Computed values

When Ge₂HfO₈Sn (space group I-4, tetragonal) (+1.6% uniaxial strain along [001], other dimensions held) is calculated with PBEsol, the energy relative to the unstrained cell is 1.924 meV/atom and the uniaxial stress, positive in tension is 4.191 GPa.
When γ-AlH₃ (-4.5% biaxial strain in the (010) plane, other dimensions held) is calculated with PBEsol, the energy relative to the unstrained cell is 13.32 meV/atom and the mean in-plane stress, positive in tension is -5.281 GPa.
When AlB₅N₆ (space group Cm, monoclinic) (+2.4% biaxial strain in the (001) plane, other dimensions held) is calculated with GFN1-xTB (tight binding), the energy relative to the unstrained cell is 17.91 meV/atom and the mean in-plane stress, positive in tension is 16.71 GPa.
We ran MACE-MPA-0 (machine-learned potential) on ordered Sn₀.₁Si₀.₄Ge₀.₅ (space group R3m, rhombohedral) (-3% biaxial strain in the (0001) plane, other dimensions held) and found that its energy relative to the unstrained cell is 23.06 meV/atom and its mean in-plane stress, positive in tension is -5.747 GPa.
When LuO₈ScTa₂ (space group Cm, monoclinic) (-3% uniaxial strain along [100]) is calculated with PW91, the energy relative to the unstrained cell is 7.353 meV/atom and the uniaxial stress, positive in tension is -5.348 GPa.
We ran MACE-MPA-0 (machine-learned potential) on ordered NiGe₀.₅Si₀.₅ (space group Pmm2, orthorhombic) (+2.4% uniaxial strain along [001]) and found that its energy relative to the unstrained cell is 5.972 meV/atom and its uniaxial stress, positive in tension is 6.153 GPa.
We ran MACE-MPA-0 (machine-learned potential) on Mn3Ru3In2C2 (space group P4mm) (+2.4% shear strain between [001] and [110]) and found that its energy relative to the unstrained cell is 1.775 meV/atom and its shear stress is 1.782 GPa.
When tetragonal O₃SrTi (space group I4/mcm, tetragonal) (+1.5% uniaxial strain along [001]) is calculated with PBEsol, the energy relative to the unstrained cell is 2.053 meV/atom and the uniaxial stress, positive in tension is 3.833 GPa.
When cubic perovskite KNbO₃ (+2% biaxial strain in the (001) plane, other dimensions held) is calculated with PBEsol, the energy relative to the unstrained cell is 14.05 meV/atom and the mean in-plane stress, positive in tension is 8.780 GPa.
When AgAuHg₂ (space group Pmm2, orthorhombic) (-0.75% biaxial strain in the (001) plane) is calculated with vdW-DF-cx (remark: doubtful: it includes the strain energy of another functional's geometry), the energy relative to the unstrained cell is 1.366 meV/atom.
We ran MACE-MPA-0 (machine-learned potential) on LiPt2Sn (space group P63/mmc) (+0.75% biaxial strain in the (0001) plane) and found that its energy relative to the unstrained cell is 1.238 meV/atom and its mean in-plane stress, positive in tension is 1.455 GPa.
When cubic O₃W (+1% biaxial strain in the (001) plane, other dimensions held) is calculated with PET-OMAD-S (machine-learned potential), the energy relative to the unstrained cell is 5.467 meV/atom and the mean in-plane stress, positive in tension is 6.177 GPa.
When orthorhombic perovskite BaO₃Ti (+2.4% biaxial strain in the (001) plane, other dimensions held) is calculated with rigid-ion Morse (force field) (remark: doubtful), the energy relative to the unstrained cell is 17.23 meV/atom and the mean in-plane stress, positive in tension is 8.447 GPa.
When Ge₄Pb (space group I-4m2, tetragonal) (+1.2% biaxial strain in the (001) plane) is calculated with optB88-vdW, the energy relative to the unstrained cell is 1.770 meV/atom and the mean in-plane stress, positive in tension is 0.758 GPa.
We ran PBE+D3(BJ) on As₆SbSn₅ (space group Cm, monoclinic) (+1% biaxial strain in the (100) plane, other dimensions held) (remark: doubtful: it includes the strain energy of another functional's geometry) and found that its energy relative to the unstrained cell is 6.919 meV/atom.
When KLaO₆Ti₂ (space group Amm2, orthorhombic) (-2% biaxial strain in the (001) plane) is calculated with PBEsol+U, the energy relative to the unstrained cell is 12.37 meV/atom and the mean in-plane stress, positive in tension is -8.252 GPa.
We ran PET-OMat-S (machine-learned potential) on Al₁₁Mn₄ (space group P-1, triclinic) (+1.2% biaxial strain in the (100) plane) and found that its energy relative to the unstrained cell is 2.485 meV/atom and its mean in-plane stress, positive in tension is 2.258 GPa.
We ran PET-MAD-S 1.6 (machine-learned potential) on As₃Cs₅Sr₂ (space group I4/mmm, tetragonal) (+1.5% biaxial strain in the (100) plane, other dimensions held) and found that its energy relative to the unstrained cell is 2.462 meV/atom and its mean in-plane stress, positive in tension is 0.594 GPa.
We ran MACE-MPA-0 (machine-learned potential) on Al₂GaP₄Sc (space group P4/mmm, tetragonal) (+2% biaxial strain in the (001) plane) and found that its energy relative to the unstrained cell is 8.553 meV/atom and its mean in-plane stress, positive in tension is 3.740 GPa.
We ran r2SCAN+rVV10 on tetragonal BiLaOS₂ (-0.75% uniaxial strain along [110]) and found that its energy relative to the unstrained cell is 0.614 meV/atom and its uniaxial stress, positive in tension is -1.161 GPa.
When LiNaO₆TaV (space group R3, rhombohedral) (-2.4% biaxial strain in the (11-20) plane) is calculated with LDA, the energy relative to the unstrained cell is 10.17 meV/atom and the mean in-plane stress, positive in tension is -6.433 GPa.
When C₂N₂Nb₃Ti (space group P3m1, trigonal) (+1% biaxial strain in the (0001) plane) is calculated with PET-OMat-S (machine-learned potential), the energy relative to the unstrained cell is 3.832 meV/atom and the mean in-plane stress, positive in tension is 5.466 GPa.
We ran r2SCAN on a 2D form of Ge₃O₉Sb₂ (+1.5% uniaxial strain in its plane, at right angles to a shortest lattice vector, other dimensions held) and found that its energy relative to the unstrained cell is 0.316 meV/atom and its uniaxial stress, positive in tension is 0.334 N/m.
We ran PBEsol on a sheet of Re2Se3S (+0.75% biaxial strain in its plane) and found that its energy relative to the unstrained cell is 1.542 meV/atom and its mean in-plane stress, positive in tension is 1.259 N/m.